HSE06 on r2SCAN geometries run on am-InGaZnO4, Ga atom (bonded to 5 O; 3.93 Å from the defect) at an O vacancy (charge 0; the missing O was bonded to 2 In and 1 Zn; nearest metals Zn at 1.7 Å, In at 1.8 Å, In at 2.2 Å, Zn at 2.7 Å and Zn at 3.1 Å) (remark: such values missed their lab check; a learned potential made the glass) finished: ⁷¹Ga quadrupolar coupling constant C_Q = -16.5 MHz